{"compound": "K₂AgAsO₄", "space_group": "I4̄", "method": "r²SCAN shifted to the HSE06 gap", "onset of direct absorption at 1 per μm [eV]": 3.77, "calculated onset above band gap [eV]": 0.49, "onset of direct absorption at 10 per μm [eV]": 5.80, "direct absorption at 589 nm [per μm]": 0.00, "efficiency of an ideal solar cell 0.5 μm thick by direct absorption [%]": 0.6}
{"compound": "MnGe₅Cl₁₂", "space_group": "C2/m", "method": "r²SCAN+U+rVV10 shifted to the HSE06 gap", "onset of direct absorption at 1 per μm [eV]": 3.93, "calculated onset above band gap [eV]": 0.44, "onset of direct absorption at 10 per μm [eV]": 4.37, "direct absorption at 589 nm [per μm]": 0.00, "efficiency of an ideal solar cell 0.5 μm thick by direct absorption [%]": 0.3}
{"compound": "BaPb₃Br₄F₄", "space_group": "P4mm", "method": "r²SCAN shifted to the HSE06 gap + SOC", "onset of direct absorption at 1 per μm [eV]": 3.99, "calculated onset above band gap [eV]": 0.46, "onset of direct absorption at 10 per μm [eV]": 4.15, "direct absorption at 589 nm [per μm]": 0.00, "efficiency of an ideal solar cell 0.5 μm thick by direct absorption [%]": 0.3}
{"compound": "SmHIBr", "space_group": "R3m", "method": "r²SCAN+rVV10 shifted to the HSE06 gap", "remark": "4f levels left out", "onset of direct absorption at 1 per μm [eV]": 4.28, "calculated onset above band gap [eV]": 0.21, "onset of direct absorption at 10 per μm [eV]": 4.34, "direct absorption at 589 nm [per μm]": 0.00, "efficiency of an ideal solar cell 0.5 μm thick by direct absorption [%]": 0.0}
{"compound": "BaNbO(IO₃)₅", "space_group": "Cc", "method": "r²SCAN shifted to the HSE06 gap", "onset of direct absorption at 1 per μm [eV]": 4.30, "calculated onset above band gap [eV]": 0.03, "onset of direct absorption at 10 per μm [eV]": 4.62, "direct absorption at 589 nm [per μm]": 0.00, "efficiency of an ideal solar cell 0.5 μm thick by direct absorption [%]": 0.0}
{"compound": "CrMoO₄F", "space_group": "P4/nmm", "method": "r²SCAN+U shifted to the HSE06 gap", "onset of direct absorption at 1 per μm [eV]": 4.30, "calculated onset above band gap [eV]": 0.43, "onset of direct absorption at 10 per μm [eV]": 4.46, "direct absorption at 589 nm [per μm]": 0.00, "efficiency of an ideal solar cell 0.5 μm thick by direct absorption [%]": 0.0}
{"compound": "K₂LiPuCl₆", "space_group": "P2₁/c", "method": "r²SCAN+rVV10 shifted to the HSE06 gap", "onset of direct absorption at 1 per μm [eV]": 3.99, "calculated onset above band gap [eV]": 0.33, "onset of direct absorption at 10 per μm [eV]": 6.21, "direct absorption at 589 nm [per μm]": 0.00, "efficiency of an ideal solar cell 0.5 μm thick by direct absorption [%]": 0.1}
{"compound": "C₅H₄N₂O₅Sr", "space_group": "P2₁/c", "method": "r²SCAN+rVV10 shifted to the HSE06 gap", "onset of direct absorption at 1 per μm [eV]": 4.85, "calculated onset above band gap [eV]": 0.10, "onset of direct absorption at 10 per μm [eV]": 4.94, "direct absorption at 589 nm [per μm]": 0.00, "efficiency of an ideal solar cell 0.5 μm thick by direct absorption [%]": 0.0}
{"compound": "C₆H₄Ag₂N₂O₅", "space_group": "P2₁/c", "method": "r²SCAN+rVV10 shifted to the HSE06 gap", "onset of direct absorption at 1 per μm [eV]": 2.98, "calculated onset above band gap [eV]": 0.08, "onset of direct absorption at 10 per μm [eV]": 4.05, "direct absorption at 589 nm [per μm]": 0.00, "efficiency of an ideal solar cell 0.5 μm thick by direct absorption [%]": 3.9}
{"compound": "RbCuC₂", "space_group": "P4₂/mmc", "method": "r²SCAN shifted to the HSE06 gap", "onset of direct absorption at 1 per μm [eV]": 3.10, "calculated onset above band gap [eV]": 0.01, "onset of direct absorption at 10 per μm [eV]": 3.35, "direct absorption at 589 nm [per μm]": 0.00, "efficiency of an ideal solar cell 0.5 μm thick by direct absorption [%]": 3.4}
{"compound": "YIn₂GaBr₆", "space_group": "R3", "method": "r²SCAN+rVV10 shifted to the HSE06 gap", "onset of direct absorption at 1 per μm [eV]": 3.79, "calculated onset above band gap [eV]": 0.23, "onset of direct absorption at 10 per μm [eV]": 4.00, "direct absorption at 589 nm [per μm]": 0.00, "efficiency of an ideal solar cell 0.5 μm thick by direct absorption [%]": 0.4}
{"compound": "C₂₇H₃₃N₃O₅", "space_group": "P1", "method": "r²SCAN+rVV10 shifted to the HSE06 gap", "onset of direct absorption at 1 per μm [eV]": 3.83, "calculated onset above band gap [eV]": 0.00, "onset of direct absorption at 10 per μm [eV]": 3.83, "direct absorption at 589 nm [per μm]": 0.00, "efficiency of an ideal solar cell 0.5 μm thick by direct absorption [%]": 0.2}
{"compound": "Ba₂InPuO₆", "space_group": "P1̄", "method": "r²SCAN shifted to the HSE06 gap", "onset of direct absorption at 1 per μm [eV]": 3.26, "calculated onset above band gap [eV]": 0.55, "onset of direct absorption at 10 per μm [eV]": 4.01, "direct absorption at 589 nm [per μm]": 0.00, "efficiency of an ideal solar cell 0.5 μm thick by direct absorption [%]": 3.4}
{"compound": "K₂HfTe₃O₁₂", "space_group": "R3̄m", "method": "r²SCAN shifted to the HSE06 gap", "onset of direct absorption at 1 per μm [eV]": 4.23, "calculated onset above band gap [eV]": 0.76, "onset of direct absorption at 10 per μm [eV]": 4.79, "direct absorption at 589 nm [per μm]": 0.00, "efficiency of an ideal solar cell 0.5 μm thick by direct absorption [%]": 0.0}
{"compound": "Rb₂IrAgH₆", "space_group": "P3̄m1", "method": "r²SCAN shifted to the HSE06 gap", "onset of direct absorption at 1 per μm [eV]": 4.29, "calculated onset above band gap [eV]": 0.28, "onset of direct absorption at 10 per μm [eV]": 4.34, "direct absorption at 589 nm [per μm]": 0.00, "efficiency of an ideal solar cell 0.5 μm thick by direct absorption [%]": 0.0}
{"compound": "lucabindiite (KAs₄O₆Cl)", "method": "r²SCAN+rVV10 shifted to the HSE06 gap", "onset of direct absorption at 1 per μm [eV]": 4.95, "calculated onset above band gap [eV]": 0.28, "onset of direct absorption at 10 per μm [eV]": 5.01, "direct absorption at 589 nm [per μm]": 0.00, "efficiency of an ideal solar cell 0.5 μm thick by direct absorption [%]": 0.0}
{"compound": "Li₂TlCrF₈", "space_group": "Cmmm", "method": "r²SCAN+U shifted to the HSE06 gap", "onset of direct absorption at 1 per μm [eV]": 4.37, "calculated onset above band gap [eV]": 0.92, "onset of direct absorption at 10 per μm [eV]": 6.26, "direct absorption at 589 nm [per μm]": 0.00, "efficiency of an ideal solar cell 0.5 μm thick by direct absorption [%]": 0.0}
{"compound": "NOF", "space_group": "P212121", "method": "r²SCAN+rVV10 shifted to the HSE06 gap", "onset of direct absorption at 1 per μm [eV]": 5.15, "calculated onset above band gap [eV]": 0.24, "onset of direct absorption at 10 per μm [eV]": 5.22, "direct absorption at 589 nm [per μm]": 0.00, "efficiency of an ideal solar cell 0.5 μm thick by direct absorption [%]": 0.0}
{"compound": "K4La3BiS8", "space_group": "R-3m", "method": "r²SCAN shifted to the HSE06 gap + SOC", "onset of direct absorption at 1 per μm [eV]": 3.13, "calculated onset above band gap [eV]": 0.18, "onset of direct absorption at 10 per μm [eV]": 3.16, "direct absorption at 589 nm [per μm]": 0.00, "efficiency of an ideal solar cell 0.5 μm thick by direct absorption [%]": 3.0}
{"compound": "Ca₂GdTaO₆", "space_group": "Pc", "method": "r²SCAN shifted to the HSE06 gap", "onset of direct absorption at 1 per μm [eV]": 6.16, "calculated onset above band gap [eV]": 0.14, "onset of direct absorption at 10 per μm [eV]": 6.39, "direct absorption at 589 nm [per μm]": 0.00, "efficiency of an ideal solar cell 0.5 μm thick by direct absorption [%]": 0.0}
{"compound": "C₁₀H₁₀Br₄Cl₂N₂O₂U", "space_group": "P1̄", "method": "r²SCAN+rVV10 shifted to the HSE06 gap", "onset of direct absorption at 1 per μm [eV]": 3.91, "calculated onset above band gap [eV]": 0.18, "onset of direct absorption at 10 per μm [eV]": 4.00, "direct absorption at 589 nm [per μm]": 0.00, "efficiency of an ideal solar cell 0.5 μm thick by direct absorption [%]": 0.1}
{"compound": "orthorhombic ferric molybdate", "method": "r²SCAN+U shifted to the HSE06 gap", "onset of direct absorption at 1 per μm [eV]": 3.92, "calculated onset above band gap [eV]": 0.01, "onset of direct absorption at 10 per μm [eV]": 4.18, "direct absorption at 589 nm [per μm]": 0.00, "efficiency of an ideal solar cell 0.5 μm thick by direct absorption [%]": 0.1}
{"compound": "(ClO₂)NbF₆", "space_group": "Pmmn", "method": "r²SCAN+rVV10 shifted to the HSE06 gap", "onset of direct absorption at 1 per μm [eV]": 4.43, "calculated onset above band gap [eV]": 0.05, "onset of direct absorption at 10 per μm [eV]": 4.43, "direct absorption at 589 nm [per μm]": 0.00, "efficiency of an ideal solar cell 0.5 μm thick by direct absorption [%]": 0.0}
{"compound": "Li₅Mn₆O₁₂", "space_group": "P1", "method": "r²SCAN+U shifted to the HSE06 gap", "onset of direct absorption at 1 per μm [eV]": 3.03, "calculated onset above band gap [eV]": 0.33, "onset of direct absorption at 10 per μm [eV]": 4.50, "direct absorption at 589 nm [per μm]": 0.00, "efficiency of an ideal solar cell 0.5 μm thick by direct absorption [%]": 4.0}
{"compound": "LiAl(SeO₄)₂", "space_group": "C2/m", "method": "r²SCAN shifted to the HSE06 gap", "onset of direct absorption at 1 per μm [eV]": 5.80, "calculated onset above band gap [eV]": 0.58, "onset of direct absorption at 10 per μm [eV]": 6.58, "direct absorption at 589 nm [per μm]": 0.00, "efficiency of an ideal solar cell 0.5 μm thick by direct absorption [%]": 0.0}
{"compound": "K₃Na₂InO₄", "space_group": "P2₁/c", "method": "r²SCAN shifted to the HSE06 gap", "onset of direct absorption at 1 per μm [eV]": 3.63, "calculated onset above band gap [eV]": 0.07, "onset of direct absorption at 10 per μm [eV]": 4.14, "direct absorption at 589 nm [per μm]": 0.00, "efficiency of an ideal solar cell 0.5 μm thick by direct absorption [%]": 0.8}
{"compound": "KCdClF2", "space_group": "P4/mmm", "method": "r²SCAN shifted to the HSE06 gap", "onset of direct absorption at 1 per μm [eV]": 5.76, "calculated onset above band gap [eV]": 1.14, "onset of direct absorption at 10 per μm [eV]": 6.42, "direct absorption at 589 nm [per μm]": 0.00, "efficiency of an ideal solar cell 0.5 μm thick by direct absorption [%]": 0.0}
{"compound": "KNb(PO₄)₂", "space_group": "C2/c", "method": "r²SCAN shifted to the HSE06 gap", "onset of direct absorption at 1 per μm [eV]": 4.38, "calculated onset above band gap [eV]": 0.05, "onset of direct absorption at 10 per μm [eV]": 4.52, "direct absorption at 589 nm [per μm]": 0.00, "efficiency of an ideal solar cell 0.5 μm thick by direct absorption [%]": 0.0}
{"compound": "CsIrPbH₆", "space_group": "P3m1", "method": "r²SCAN shifted to the HSE06 gap", "onset of direct absorption at 1 per μm [eV]": 3.14, "calculated onset above band gap [eV]": 0.21, "onset of direct absorption at 10 per μm [eV]": 3.30, "direct absorption at 589 nm [per μm]": 0.00, "efficiency of an ideal solar cell 0.5 μm thick by direct absorption [%]": 2.9}
{"compound": "AgMnBr₃", "space_group": "C2/m", "method": "r²SCAN+U+rVV10 shifted to the HSE06 gap", "onset of direct absorption at 1 per μm [eV]": 3.95, "calculated onset above band gap [eV]": 0.48, "onset of direct absorption at 10 per μm [eV]": 4.68, "direct absorption at 589 nm [per μm]": 0.00, "efficiency of an ideal solar cell 0.5 μm thick by direct absorption [%]": 0.2}
{"compound": "HgPu(PO₄)₂", "space_group": "C2/m", "method": "r²SCAN shifted to the HSE06 gap", "onset of direct absorption at 1 per μm [eV]": 3.39, "calculated onset above band gap [eV]": 0.46, "onset of direct absorption at 10 per μm [eV]": 4.78, "direct absorption at 589 nm [per μm]": 0.00, "efficiency of an ideal solar cell 0.5 μm thick by direct absorption [%]": 1.2}
{"compound": "Cs₃FeO₃", "space_group": "P2₁/c", "method": "r²SCAN+U shifted to the HSE06 gap", "onset of direct absorption at 1 per μm [eV]": 3.73, "calculated onset above band gap [eV]": 0.19, "onset of direct absorption at 10 per μm [eV]": 4.13, "direct absorption at 589 nm [per μm]": 0.00, "efficiency of an ideal solar cell 0.5 μm thick by direct absorption [%]": 0.6}